With rev-vdW-DF2//r2SCAN+rVV10, we obtain for the reaction Hf(NH2)4* → Hf vacancy + Hf(NH2)4(g) at a top Hf atom (originally bonded to already come out onto the surface, 6.3 Å from its site, and has 6 F) on F-terminated m-HfO2(-111) (18.3 F nm⁻²) (in a rebuilt form of the surface, 1.31 nm² cell) (remark: not checked against measurements; the surface has many rebuilt forms, and lower ones may exist; the surface is metastable, as it has a lower form) an E_des of the etch product of 3.68 eV.